Relaxed structures from a DFT study of a Ge vacancy near the interface of HfO2/SiO2 on Si0.75Ge0.25(001) strained to Si

They can include metastable forms and reference structures, such as a clean host or a free molecule. Learned potentials proposed many of the starting structures, and made any amorphous part.

A periodic cell (Ge21H4Hf33O130Si100, charge +1, net moment 1 μB), relaxed in HSE06:
288
Lattice="10.8885 0 0 0 10.8885 0 1.0626 -0.3853 38.1647" pbc="T T T"
O 2.981 2.82 0.178
Si 4.176 3.929 0.23
O 8.302 8.196 0.169
Si 9.511 9.28 0.2
Si 3.99 9.504 0.248
Si 2.038 7.096 0.268
Si 7.163 7.065 0.371
Si 7.624 1.845 0.522
Si 1.622 2.029 0.523
Si 9.283 3.629 0.65
Si 0.256 8.106 1.487
Ge 2.727 0.122 1.57
Si 8.628 0.096 1.646
Si 5.763 2.801 1.615
Si 3.237 5.611 1.572
Ge 5.556 8.29 1.592
Ge 8.23 5.44 1.704
Ge 0.239 3.165 2.222
Si 4.326 1.365 2.853
Si 9.812 6.736 2.899
Ge 7.069 9.649 2.922
Si 1.494 9.5 2.972
Si 4.389 6.859 3.11
Si 9.853 1.37 3.193
Si 6.942 4.097 3.16
Si 0.17 5.127 4.107
Si 2.878 8.145 4.339
Ge 8.416 8.123 4.322
Si 5.591 -0.003 4.366
Ge 3.032 2.598 4.439
Si 8.32 2.661 4.432
Si 5.666 5.483 4.5
Si 0.237 10.805 4.469
Si 1.523 6.611 5.519
Si 6.948 1.308 5.73
Si 9.719 4.026 5.738
Si 4.253 9.488 5.74
Si 1.555 1.307 5.807
Si 4.25 4.132 5.755
Si 7.054 6.814 5.812
Si 9.727 9.472 5.753
Ge 11.056 7.974 7.015
Ge 8.338 -0.053 7.121
Ge 5.582 2.652 7.111
Si 11.074 2.69 7.145
Ge 2.854 5.442 7.124
Si 8.412 5.429 7.129
Si 5.644 8.157 7.14
Si 2.964 -0.023 7.151
Ge 1.531 9.443 8.436
Si 9.714 1.319 8.499
Si 1.519 4.054 8.526
Ge 6.979 4.081 8.489
Si 4.287 6.781 8.498
Si 6.983 9.493 8.543
Si 4.261 1.325 8.569
Si 9.714 6.743 8.56
Si 11.014 -0.093 9.835
Si 5.67 -0.014 9.912
Si 2.919 2.746 9.88
Ge 8.33 2.651 9.915
Si 5.602 5.42 9.895
Si 11.075 5.399 9.924
Ge 2.939 8.128 9.916
Si 8.345 8.131 9.902
Si 1.523 1.315 11.07
Si 6.959 6.777 11.24
Si 4.288 4.068 11.323
Si 9.674 4.069 11.252
Si 1.541 6.759 11.295
Si 4.346 9.517 11.254
Si 9.675 9.489 11.311
Si 6.977 1.3 11.372
Ge 2.932 0.061 12.477
Ge 11.023 2.583 12.491
Si 11.073 8.132 12.645
Si 5.635 2.69 12.732
Ge 8.302 5.429 12.662
Si 2.961 5.492 12.669
Ge 5.66 8.137 12.709
Si 8.317 -0.076 12.758
Ge 1.537 4.014 13.821
Si 1.619 9.547 13.842
Si 4.26 1.29 14.043
Si 9.737 1.265 14.034
Si 9.718 6.806 14.04
Si 6.954 4.059 14.133
Si 4.215 6.867 14.161
Ge 7.015 9.469 14.307
Si 2.613 2.466 15.2
Si 10.89 5.155 15.176
Si 0.522 0.131 15.264
Si 8.677 2.916 15.291
Si 3.235 8.734 15.321
Si 5.821 5.718 15.431
Si 5.036 10.373 15.351
Si 8.242 7.79 15.607
O 1.541 1.334 15.677
O 9.785 4.052 15.726
O 7.052 6.708 15.836
H 0.773 5.753 16.283
O 3.016 3.272 16.543
O 8.153 2.158 16.634
O 11.177 10.214 16.671
H 5.286 -0.087 16.756
O 2.465 8.639 16.793
O 5.109 5.382 16.851
O 8.885 8.035 17.096
Si 1.266 9.346 17.658
O 6.463 3.523 18.008
Si 7.847 2.694 18.136
Si 2.566 3.356 18.097
O 10.033 5.894 18.14
O 1.053 3.967 18.215
Si 5.305 4.62 18.259
Si 9.78 7.478 18.347
O 11.21 8.229 18.34
O 9.211 3.458 18.599
O 2.64 1.88 18.716
O 3.814 4.182 18.749
Si 10.486 4.472 18.794
O 1.941 10.252 18.811
O 7.448 1.49 19.108
O 5.932 5.533 19.437
Si 2.036 0.74 19.671
O 9.017 7.735 19.777
O 11.422 1.242 20.042
O 6.639 10.076 20.131
Si 7.506 0.546 20.407
O 10.688 4.701 20.365
O 9.098 0.252 20.608
O 2.9 0.575 21.016
Si 6.362 5.179 20.962
Si 10.364 1.021 21.218
O 7.803 4.528 21.245
Si 9.187 7.981 21.378
Hf 5.977 8.799 21.462
O 5.256 4.162 21.6
O 6.354 6.656 21.652
O 7.043 1.217 21.79
O 3.231 5.766 21.84
O 10.347 8.94 21.766
Hf 9.692 4.458 21.99
O 4.134 8.235 22.044
O 10.013 2.408 22.055
O 9.3 6.569 22.224
O 7.838 8.551 22.188
O 2.833 3.155 22.335
O 1.542 7.711 22.32
Si 3.868 4.376 22.366
O 11.015 0.276 22.502
Si 3.002 7.196 22.541
O 5.399 10.264 22.74
Hf 3.114 1.044 22.93
O 11.255 4.805 23.312
Hf 0.682 9.239 23.293
O 2.577 9.97 23.448
Hf 7.558 6.636 23.483
Hf 6.558 0.859 23.684
O 4.867 1.941 23.735
O 1.565 1.827 23.882
O 3.823 4.606 24.02
O 6.451 5.016 24.001
Hf 10.418 1.55 24.116
O 8.835 4.868 24.107
O 8.386 1.992 24.169
O 3.334 7.22 24.212
O 5.864 7.614 24.204
Hf 1.823 3.837 24.342
Hf 4.427 9.204 24.294
O 11.439 7.838 24.826
Hf 10.404 6.039 24.891
O 8.702 7.44 24.946
O 10.626 10.626 24.91
O 6.203 10.166 25.056
O 3.695 0.34 25.24
Hf 7.479 3.616 25.19
Hf 5.025 5.928 25.163
O 10.986 3.069 25.428
O 1.354 5.493 25.617
O 6.552 1.689 25.691
Hf 4.514 2.201 25.871
O 2.69 3.018 26.061
O 5.563 4.018 26.113
Hf 2.135 7.327 26.173
O 3.689 8.783 26.191
O 6.674 6.285 26.512
O 3.732 6.037 26.676
O 8.594 9.772 26.688
O 9.767 6.005 26.771
Hf 6.819 -0.229 26.913
Hf 8.286 7.587 26.948
O 1.442 0.786 27.047
O 1.268 9.135 27.04
Hf 10.513 10.437 26.963
O 7.962 3.765 27.087
Hf 3.008 10.483 27.08
O 9.913 1.464 27.224
Hf 0.92 2.724 27.327
O 4.663 0.927 27.526
O 6.474 8.858 27.74
Hf 6.492 4.934 28.083
O 1.915 6.907 28.228
O 9.969 7.946 28.18
O 7.234 1.146 28.359
O 10.367 3.922 28.378
O 2.221 3.802 28.493
Hf 8.849 2.508 28.55
O 4.886 3.704 28.673
Hf 3.368 5.486 28.657
O 8.02 6.181 28.722
Hf 9.953 5.876 28.908
O 5.198 6.432 29.022
O 2.774 9.719 29.04
Hf 0.834 8.529 29.136
O 10.615 10.337 29.052
Hf 5.565 1.874 29.385
O 0.921 1.88 29.565
O 7.28 3.472 29.587
Hf 5.735 8.382 29.569
O 5.354 10.518 29.85
O 3.697 1.519 30.108
O 11.05 6.972 30.286
O 9.252 1.878 30.442
Hf 2.35 3.006 30.379
O 2.869 5.145 30.543
O 7.359 8.278 30.541
Hf 3.542 10.384 30.725
Hf 10.887 0.504 30.762
O 9.543 4.653 30.948
O 0.964 9.387 31.048
O 4.391 8.522 31.097
O 5.857 2.469 31.436
Hf 7.923 3.249 31.562
O 1.916 0.868 31.87
O 1.075 3.718 31.854
Si 7.713 8.453 32.103
O 3.536 3.43 32.222
Si 10.591 4.522 32.157
O 7.058 4.935 32.23
Hf 11.17 7.892 32.292
O 2.405 7.245 32.445
O 9.178 7.901 32.354
O 9.884 0.098 32.458
O 7.46 9.987 32.525
Hf 2.531 5.22 32.617
Si 4.829 2.613 32.696
O 7.849 1.743 32.841
O 11.245 5.85 32.786
O 6.516 7.615 32.914
O 3.211 9.872 32.943
Si 8.425 0.273 33.115
O 4.225 1.167 33.129
O 4.739 5.981 33.117
Hf 4.064 7.988 33.141
Si 6.387 5.966 33.235
Si 2.728 0.502 33.252
O 9.808 3.627 33.292
O 5.441 3.326 34.033
O 11.223 8.731 34.1
O 1.97 0.812 34.628
O 2.444 5.204 34.586
O 7.227 5.86 34.634
O 8.304 0.094 34.745
Si 10.021 3.477 34.936
O 3.439 7.617 35.004
O 11.541 2.94 35.309
O 9.291 7.49 35.41
O 8.844 2.535 35.477
O 9.65 4.938 35.51
Si 10.792 8.147 35.521
O 3.532 2.563 35.604
Si 5.157 2.809 35.558
Si 8.503 6.093 35.609
Si 2.461 6.454 35.597
Si 7.86 1.273 35.746
O 6.247 1.591 35.714
Si 1.985 2.034 35.713
O 11.851 6.993 35.913
O 5.527 3.818 36.794
O 10.844 9.216 36.784
O 2.881 5.869 37.068
O 7.832 6.069 37.092
H 5.721 9.713 37.229
O 8.203 0.827 37.259
O 1.835 1.531 37.27
H 10.941 3.646 37.525
O 3.962 8.009 37.941

A periodic cell (Ge21H4Hf33O130Si100), relaxed in HSE06:
288
Lattice="10.8885 0 0 0 10.8885 0 1.0626 -0.3853 38.1647" pbc="T T T"
O 2.957 8.111 0.001
O 2.962 2.761 0.137
O 8.317 8.16 0.137
Si 9.516 9.254 0.215
Si 4.126 3.91 0.283
Si 3.949 9.371 0.275
Si 1.981 6.871 0.437
Si 7.163 7.049 0.378
Si 7.604 1.821 0.51
Si 1.593 2.001 0.527
Si 9.246 3.593 0.615
Ge 2.715 0.08 1.542
Si 0.238 8.077 1.515
Si 8.603 0.07 1.632
Si 5.751 2.765 1.594
Ge 5.579 8.276 1.608
Ge 8.216 5.41 1.69
Si 3.066 5.301 1.879
Ge 0.179 3.157 2.196
Si 4.317 1.353 2.83
Si 9.777 6.721 2.9
Ge 7.063 9.646 2.928
Si 4.365 6.822 3.048
Si 1.486 9.491 2.975
Si 6.913 4.085 3.144
Si 9.817 1.352 3.159
Ge 3 2.921 4.107
Si 0.157 5.114 4.064
Si 5.575 0.005 4.338
Si 2.89 8.132 4.312
Ge 8.429 8.15 4.319
Si 0.262 -0.03 4.448
Si 8.306 2.662 4.41
Si 5.68 5.523 4.481
Si 1.513 6.608 5.483
Si 1.617 1.474 5.637
Si 6.937 1.311 5.71
Si 9.702 4.045 5.708
Si 4.278 4.143 5.704
Si 4.243 9.504 5.71
Si 9.757 9.509 5.73
Si 7.061 6.851 5.797
Si 2.952 0.077 7.04
Ge 11.073 7.998 6.985
Ge 8.343 -0.035 7.093
Si 0.202 2.713 7.078
Ge 5.583 2.683 7.072
Ge 2.869 5.452 7.071
Si 8.413 5.456 7.105
Si 5.636 8.185 7.119
Ge 1.549 9.51 8.363
Si 9.732 1.345 8.451
Si 4.261 1.35 8.523
Si 1.524 4.077 8.481
Ge 6.981 4.099 8.457
Si 4.284 6.797 8.464
Si 9.725 6.769 8.531
Si 6.987 9.513 8.518
Si 11.023 -0.066 9.794
Si 2.92 2.768 9.841
Si 5.669 0.013 9.875
Ge 8.346 2.678 9.875
Si 5.604 5.441 9.863
Si 11.087 5.422 9.889
Ge 2.942 8.175 9.861
Si 8.35 8.152 9.875
Si 1.527 1.339 11.04
Si 9.686 4.091 11.221
Si 6.963 6.795 11.211
Si 4.353 9.54 11.223
Si 6.985 1.327 11.333
Si 4.289 4.09 11.29
Si 1.55 6.797 11.253
Si 9.683 9.515 11.277
Ge 2.936 0.083 12.446
Ge 11.033 2.609 12.468
Ge 8.31 5.449 12.633
Si 2.965 5.522 12.635
Si 11.077 8.155 12.615
Si 8.322 -0.051 12.725
Si 5.64 2.713 12.699
Ge 5.664 8.155 12.682
Ge 1.544 4.042 13.799
Si 1.624 9.568 13.816
Si 4.265 1.313 14.013
Si 9.741 1.288 14.009
Si 9.722 6.827 14.017
Si 6.96 4.078 14.106
Si 4.221 6.885 14.14
Ge 7.023 9.49 14.278
Si 0.527 0.153 15.237
Si 2.619 2.487 15.176
Si 10.891 5.175 15.154
Si 8.68 2.936 15.271
Si 3.241 8.755 15.294
Si 5.041 10.394 15.32
Si 5.83 5.734 15.41
Si 8.245 7.81 15.587
O 1.545 1.357 15.659
O 9.787 4.072 15.717
O 7.054 6.73 15.828
H 0.762 5.771 16.272
O 3.019 3.278 16.535
O 8.156 2.182 16.624
H 5.287 -0.068 16.728
O 11.184 10.24 16.654
O 5.138 5.38 16.843
O 2.471 8.662 16.775
O 8.885 8.043 17.09
Si 1.27 9.367 17.633
O 6.463 3.512 18.039
Si 7.859 2.697 18.13
Si 2.571 3.368 18.085
O 1.059 3.983 18.217
O 10.041 5.911 18.155
Si 5.314 4.624 18.253
Si 9.785 7.498 18.337
O 11.213 8.254 18.326
O 9.217 3.471 18.599
O 2.637 1.899 18.724
O 3.818 4.195 18.74
Si 10.492 4.484 18.793
O 1.942 10.266 18.8
O 7.486 1.483 19.106
O 5.935 5.535 19.441
Si 2.035 0.748 19.664
O 9.033 7.754 19.78
O 11.419 1.24 20.05
O 6.642 10.081 20.144
Si 7.513 0.551 20.415
O 10.691 4.696 20.37
O 9.099 0.244 20.645
O 2.899 0.579 21.014
Si 6.364 5.176 20.965
Si 10.372 1.018 21.234
O 7.804 4.524 21.256
Si 9.191 7.981 21.383
Hf 5.982 8.795 21.466
O 5.257 4.162 21.609
O 6.356 6.65 21.661
O 7.035 1.226 21.794
O 10.346 8.936 21.798
O 3.233 5.765 21.854
Hf 9.698 4.456 21.994
O 10.021 2.405 22.072
O 4.14 8.232 22.057
O 9.3 6.564 22.226
O 7.839 8.546 22.194
O 2.836 3.154 22.343
O 1.548 7.71 22.337
Si 3.871 4.374 22.376
O 11.034 0.275 22.515
Si 3.008 7.194 22.557
O 5.41 10.254 22.753
Hf 3.113 1.042 22.926
O 11.259 4.798 23.326
Hf 0.689 9.237 23.313
Hf 7.561 6.629 23.491
O 2.588 9.97 23.459
Hf 6.562 0.855 23.691
O 4.863 1.925 23.746
O 1.575 1.823 23.896
O 3.827 4.601 24.031
O 6.455 5.01 24.015
Hf 10.425 1.546 24.132
O 8.838 4.863 24.118
O 8.393 1.982 24.181
O 3.339 7.217 24.228
O 5.869 7.605 24.222
Hf 4.435 9.202 24.313
Hf 1.829 3.832 24.359
O 11.444 7.833 24.845
Hf 10.407 6.033 24.906
O 10.635 10.621 24.927
O 8.704 7.43 24.959
O 6.214 10.16 25.069
Hf 7.482 3.608 25.204
Hf 5.03 5.92 25.181
O 3.705 0.323 25.269
O 10.994 3.057 25.446
O 1.359 5.486 25.63
O 6.554 1.684 25.698
Hf 4.517 2.183 25.889
O 2.696 3.01 26.078
O 5.566 4.008 26.125
Hf 2.142 7.316 26.195
O 3.696 8.771 26.209
O 6.677 6.276 26.529
O 3.736 6.024 26.694
O 8.602 9.759 26.707
O 9.773 5.998 26.785
Hf 6.826 -0.241 26.932
Hf 8.292 7.572 26.968
Hf 10.521 10.426 26.984
O 1.454 0.773 27.066
O 7.967 3.754 27.1
O 1.276 9.123 27.064
Hf 3.018 10.467 27.111
O 9.922 1.452 27.243
Hf 0.929 2.711 27.351
O 4.673 0.915 27.546
O 6.475 8.852 27.764
Hf 6.496 4.921 28.099
O 1.924 6.896 28.248
O 9.973 7.932 28.203
O 7.239 1.137 28.372
O 10.374 3.911 28.388
O 2.228 3.79 28.513
Hf 8.855 2.497 28.569
O 4.892 3.694 28.689
Hf 3.372 5.474 28.686
O 8.026 6.167 28.733
Hf 9.958 5.862 28.933
O 5.202 6.42 29.039
O 2.787 9.704 29.071
O 10.623 10.325 29.07
Hf 0.838 8.515 29.163
Hf 5.57 1.864 29.411
O 0.927 1.869 29.58
O 7.287 3.462 29.601
Hf 5.731 8.369 29.597
O 5.365 10.51 29.878
O 3.7 1.508 30.121
O 11.063 6.952 30.302
Hf 2.354 2.995 30.404
O 9.263 1.871 30.455
O 2.873 5.131 30.569
O 7.359 8.237 30.554
Hf 10.894 0.491 30.785
Hf 3.557 10.37 30.762
O 9.552 4.654 30.945
O 4.402 8.51 31.135
O 0.958 9.369 31.071
O 5.851 2.476 31.452
Hf 7.926 3.246 31.584
O 1.923 0.845 31.881
O 1.07 3.698 31.872
Si 7.715 8.431 32.116
O 3.528 3.411 32.248
Si 10.589 4.509 32.164
O 7.055 4.933 32.229
Hf 11.175 7.876 32.326
O 9.184 7.888 32.365
O 9.88 0.091 32.472
O 2.409 7.228 32.491
O 7.461 9.972 32.504
Si 4.828 2.603 32.723
Hf 2.531 5.201 32.664
O 7.834 1.723 32.828
O 11.248 5.829 32.805
O 6.52 7.604 32.937
O 3.209 9.851 32.975
Si 8.412 0.257 33.118
O 4.23 1.142 33.12
O 4.74 5.969 33.135
Hf 4.057 7.967 33.209
Si 2.73 0.485 33.272
O 9.777 3.615 33.278
Si 6.389 5.953 33.252
O 5.43 3.32 34.058
O 11.242 8.703 34.124
O 1.96 0.792 34.634
O 2.46 5.186 34.624
O 7.234 5.84 34.638
O 8.26 0.075 34.737
Si 9.999 3.451 34.934
O 3.466 7.563 35.076
O 11.523 2.915 35.275
O 9.31 7.462 35.405
O 8.815 2.509 35.451
O 9.645 4.914 35.501
O 3.506 2.557 35.586
Si 5.132 2.814 35.597
Si 8.506 6.076 35.623
Si 10.809 8.119 35.552
O 6.219 1.588 35.724
Si 1.965 2.02 35.72
Si 2.478 6.402 35.688
Si 7.827 1.253 35.751
O 11.868 6.966 35.945
O 5.484 3.822 36.83
O 10.859 9.2 36.792
O 7.826 6.056 37.09
H 5.55 9.489 37.149
O 8.184 0.789 37.245
O 2.841 5.764 37.15
O 1.802 1.515 37.263
H 10.886 3.62 37.485

A periodic cell (Ge21H4Hf33O130Si100, charge -1, net moment 1 μB), relaxed in HSE06:
288
Lattice="10.8885 0 0 0 10.8885 0 1.0626 -0.3853 38.1647" pbc="T T T"
O 2.978 2.771 0.087
O 8.318 8.165 0.125
Si 9.498 9.281 0.227
Si 4.074 3.993 0.287
Si 3.992 9.468 0.28
Si 2.071 7.017 0.36
Si 7.156 7.063 0.393
Si 1.613 2.026 0.524
Si 7.545 1.841 0.551
Si 9.216 3.584 0.63
Si 0.264 8.111 1.481
Ge 2.731 0.119 1.578
Si 5.689 2.811 1.623
Ge 5.56 8.274 1.621
Si 8.581 0.085 1.651
Ge 8.223 5.425 1.701
Si 2.934 5.408 1.787
Ge 0.196 3.176 2.172
Si 4.288 1.389 2.907
Si 9.837 6.707 2.88
Ge 7.07 9.622 2.944
Si 4.333 6.79 3.011
Si 1.495 9.496 2.979
Si 9.845 1.351 3.153
Si 6.922 4.086 3.153
Si 0.241 5.082 4.016
Si 5.59 -0.004 4.343
Ge 2.876 2.788 4.278
Si 2.906 8.122 4.307
Ge 8.442 8.096 4.309
Si 8.326 2.653 4.409
Si 5.631 5.483 4.472
Si 0.252 10.829 4.463
Si 1.542 6.587 5.48
Si 6.959 1.298 5.715
Si 9.755 4.027 5.684
Si 4.26 4.073 5.721
Si 4.263 9.478 5.719
Si 9.755 9.463 5.731
Si 1.615 1.344 5.756
Si 7.053 6.793 5.78
Ge 0.199 7.961 6.986
Ge 8.355 -0.066 7.095
Si 2.965 -0.016 7.112
Si 0.205 2.675 7.102
Ge 5.6 2.661 7.086
Ge 2.886 5.422 7.081
Si 8.432 5.412 7.089
Si 5.657 8.147 7.116
Ge 1.561 9.434 8.41
Si 4.284 1.314 8.537
Si 9.74 1.308 8.469
Si 1.537 4.047 8.49
Ge 7.011 4.059 8.465
Si 9.733 6.731 8.524
Si 4.304 6.76 8.472
Si 7.001 9.48 8.52
Si 2.937 2.735 9.847
Si 11.04 10.785 9.808
Si 5.687 -0.022 9.888
Ge 8.359 2.638 9.893
Si 5.628 5.405 9.865
Si 11.096 5.388 9.895
Ge 2.96 8.114 9.892
Si 8.366 8.119 9.876
Si 1.543 1.307 11.049
Si 9.701 4.054 11.23
Si 6.979 6.764 11.215
Si 4.366 9.505 11.233
Si 6.999 1.289 11.349
Si 4.308 4.057 11.295
Si 1.562 6.748 11.274
Si 9.698 9.48 11.287
Ge 2.951 0.05 12.457
Ge 11.051 2.578 12.477
Ge 8.325 5.418 12.637
Si 2.982 5.479 12.65
Si 11.093 8.121 12.626
Si 8.34 -0.085 12.737
Si 5.654 2.68 12.709
Ge 5.68 8.125 12.687
Ge 1.56 4.006 13.815
Si 1.636 9.539 13.83
Si 4.279 1.282 14.024
Si 9.757 1.26 14.019
Si 9.735 6.795 14.025
Si 6.974 4.051 14.112
Si 4.235 6.857 14.146
Ge 7.036 9.459 14.286
Si 0.542 0.128 15.249
Si 2.634 2.453 15.188
Si 10.905 5.145 15.161
Si 8.695 2.913 15.274
Si 3.256 8.727 15.305
Si 5.057 10.364 15.331
Si 5.845 5.711 15.412
Si 8.256 7.781 15.588
O 1.565 1.324 15.689
O 9.802 4.045 15.738
O 7.07 6.697 15.854
H 0.774 5.742 16.282
O 3.038 3.249 16.548
O 8.168 2.165 16.635
H 5.299 -0.102 16.741
O 11.194 10.216 16.671
O 5.138 5.363 16.845
O 2.491 8.642 16.796
O 8.899 8.027 17.093
Si 1.285 9.346 17.643
Si 7.871 2.688 18.132
Si 2.586 3.349 18.091
O 6.483 3.515 18.051
O 1.074 3.965 18.232
O 10.049 5.894 18.165
Si 5.321 4.616 18.253
Si 9.797 7.483 18.336
O 11.229 8.232 18.342
O 9.231 3.452 18.617
O 2.651 1.882 18.742
O 3.831 4.177 18.752
Si 10.505 4.468 18.797
O 1.948 10.247 18.82
O 7.485 1.479 19.112
O 5.933 5.536 19.443
Si 2.04 0.733 19.673
O 9.039 7.745 19.781
O 11.424 1.232 20.055
O 6.644 10.079 20.148
Si 7.515 0.549 20.417
O 10.701 4.689 20.376
O 9.1 0.244 20.65
O 2.897 0.571 21.03
Si 6.364 5.179 20.964
Si 10.373 1.019 21.235
O 7.804 4.53 21.261
Si 9.195 7.98 21.379
Hf 5.981 8.796 21.469
O 5.257 4.166 21.612
O 6.354 6.654 21.66
O 7.037 1.226 21.796
O 10.346 8.94 21.797
O 3.231 5.769 21.852
Hf 9.7 4.458 21.991
O 4.136 8.237 22.047
O 10.021 2.407 22.072
O 9.305 6.567 22.227
O 7.842 8.546 22.191
O 2.835 3.157 22.346
O 1.545 7.712 22.338
Si 3.869 4.379 22.375
O 11.032 0.278 22.52
Si 3.006 7.2 22.553
O 5.409 10.259 22.752
Hf 3.112 1.046 22.938
O 11.257 4.804 23.326
Hf 0.686 9.242 23.313
Hf 7.564 6.635 23.487
O 2.584 9.969 23.462
Hf 6.56 0.862 23.691
O 4.867 1.938 23.743
O 1.57 1.83 23.898
O 3.824 4.609 24.03
O 6.454 5.019 24.009
Hf 10.423 1.552 24.134
O 8.837 4.871 24.12
O 8.39 1.991 24.179
O 3.341 7.225 24.223
O 5.869 7.617 24.212
Hf 4.433 9.209 24.311
Hf 1.826 3.839 24.36
O 11.442 7.84 24.844
Hf 10.405 6.041 24.907
O 10.628 10.626 24.926
O 8.704 7.442 24.954
O 6.207 10.172 25.07
Hf 7.48 3.619 25.201
Hf 5.029 5.931 25.174
O 3.699 0.34 25.255
O 10.991 3.068 25.445
O 1.358 5.496 25.629
O 6.554 1.694 25.698
Hf 4.516 2.197 25.886
O 2.696 3.018 26.076
O 5.564 4.019 26.115
Hf 2.141 7.328 26.194
O 3.692 8.786 26.205
O 6.675 6.289 26.519
O 3.736 6.038 26.686
O 8.593 9.776 26.703
O 9.771 6.013 26.783
Hf 6.816 -0.222 26.933
Hf 8.29 7.59 26.963
Hf 10.513 10.438 26.986
O 1.445 0.785 27.054
O 7.965 3.772 27.094
O 1.272 9.137 27.057
Hf 3.009 10.482 27.104
O 9.913 1.466 27.239
Hf 0.924 2.723 27.356
O 4.672 0.922 27.534
O 6.467 8.867 27.752
Hf 6.496 4.938 28.096
O 1.931 6.918 28.243
O 9.969 7.954 28.192
O 7.237 1.157 28.369
O 10.37 3.929 28.382
O 2.226 3.806 28.505
Hf 8.853 2.514 28.571
O 4.893 3.712 28.674
Hf 3.374 5.486 28.681
O 8.02 6.194 28.726
Hf 9.953 5.878 28.936
O 5.204 6.435 29.031
O 2.775 9.736 29.064
O 10.615 10.344 29.065
Hf 0.833 8.533 29.162
Hf 5.571 1.887 29.413
O 0.918 1.887 29.561
O 7.286 3.485 29.596
Hf 5.729 8.387 29.588
O 5.368 10.538 29.87
O 3.695 1.534 30.101
O 11.061 6.967 30.288
Hf 2.342 3.013 30.402
O 9.261 1.893 30.451
O 7.355 8.269 30.545
O 2.873 5.141 30.555
Hf 10.888 0.509 30.786
Hf 3.559 10.402 30.751
O 9.544 4.68 30.932
O 4.388 8.533 31.101
O 0.937 9.39 31.065
O 5.84 2.507 31.442
Hf 7.921 3.27 31.591
O 1.912 0.878 31.861
O 1.056 3.722 31.858
Si 7.709 8.448 32.111
O 3.514 3.429 32.239
Si 10.577 4.533 32.158
O 7.047 4.956 32.224
O 9.175 7.897 32.345
Hf 11.168 7.901 32.336
O 9.87 0.116 32.466
O 2.399 7.249 32.455
O 7.459 9.987 32.508
Si 4.819 2.628 32.721
Hf 2.521 5.224 32.658
O 7.819 1.736 32.811
O 11.236 5.852 32.795
O 6.507 7.622 32.919
O 3.194 9.877 32.935
Si 8.403 0.277 33.126
O 4.224 1.156 33.087
O 4.728 5.99 33.118
Hf 4.049 7.991 33.181
Si 2.72 0.51 33.257
O 9.76 3.634 33.262
Si 6.377 5.972 33.252
O 5.424 3.341 34.048
O 11.205 8.746 34.114
O 1.952 0.812 34.615
O 2.447 5.231 34.602
O 7.217 5.866 34.636
O 8.251 0.103 34.741
Si 9.988 3.471 34.932
O 3.43 7.623 35.017
O 11.516 2.933 35.251
O 8.802 2.53 35.434
O 9.282 7.491 35.385
O 3.494 2.583 35.547
O 9.635 4.942 35.472
Si 5.122 2.842 35.602
Si 8.492 6.099 35.628
Si 10.775 8.158 35.551
O 6.208 1.612 35.708
Si 1.959 2.037 35.717
Si 2.458 6.46 35.657
Si 7.814 1.278 35.767
O 11.839 6.997 35.896
O 5.472 3.858 36.813
O 10.831 9.227 36.79
O 2.867 5.862 37.099
O 7.828 6.066 37.094
O 1.81 1.528 37.249
H 5.683 9.668 37.229
O 8.166 0.822 37.256
H 10.803 3.583 37.466
O 4.016 7.914 37.99
